Calculated properties

Cu(110) (Fm-3m) grown on ZrO2(110) (Fm-3m)
functional: r2SCAN+rVV10
remark: this method failed a lab check: work of separation
separation work: 1.92 J m⁻²

Pm-3m YbPd(110) on I4/mmm CaO2(001)
functional: r2SCAN+rVV10
remark: this method failed a lab check: work of separation
separation work: 4.98 J m⁻²

Pm-3m NiAl(110) on Im-3m W(110)
functional: r2SCAN+rVV10
separation work: 4.42 J m⁻²
minimum interfacial distance: 2.59 angstrom
ΔΦ (NiAl relative to W): -0.21 eV

Pr(0001) (P6_3/mmc) grown on CdZnTe2(100) (P-4m2) [zincblende (110)]
functional: r2SCAN+rVV10
remark: this method failed a lab check: work of separation
separation work: 1.58 J m⁻²

Fm-3m Pd(111) on Imma BaAg2(011)
functional: r2SCAN+rVV10
separation work: 2.58 J m⁻²
minimum interfacial distance: 2.66 angstrom
ΔΦ (Pd relative to BaAg2): 2.92 eV

Pmc21 AlGaN2(100) [wurtzite (11-20)] on I41/a CaWO4(001)
functional: r2SCAN+rVV10
separation work: 2.38 J m⁻²
minimum interfacial distance: 1.82 angstrom
interfacial dipole shift: -0.16 eV

Sb(0001) (R-3m) grown on NaScO2(10-14) (R-3m)
functional: r2SCAN+rVV10
remark: this method failed a lab check: work of separation
separation work: 0.31 J m⁻²

Zr(0001) (P6_3/mmc) grown on LaCrO3(110) (Pnma)
functional: r2SCAN+rVV10
remark: this method failed a lab check: work of separation
separation work: 2.72 J m⁻²

NbSb2(001) (C2/m) grown on HfO2(11-1) (P2_1/c)
functional: r2SCAN+rVV10
remark: this method failed a lab check: work of separation
separation work: 1.50 J m⁻²

TiSb2(101) (I4/mcm) grown on InSb(110) (F-43m)
functional: r2SCAN+rVV10
remark: this method failed a lab check: work of separation
separation work: 0.88 J m⁻²

LaS(100) (Fm-3m) grown on BP(110) (F-43m)
functional: r2SCAN+rVV10
remark: this method failed a lab check: work of separation
separation work: 1.47 J m⁻²

CrB(010) (Cmcm) grown on SrZrO3(100) (Pm-3m)
functional: r2SCAN+rVV10
remark: this method failed a lab check: work of separation
separation work: 3.75 J m⁻²